Computed values

With the relaxation of a second structure type (r2SCAN), we obtain for ScPtBi (space group F-43m) a DFT-calculated bandgap E_g of the PbFCl-type polymorph of 0.00 eV.
With the relaxation of a second structure type (r2SCAN), we obtain for BiPtCe (space group F-43m) a DFT-calculated bandgap E_g of the PbFCl-type polymorph of 0.00 eV.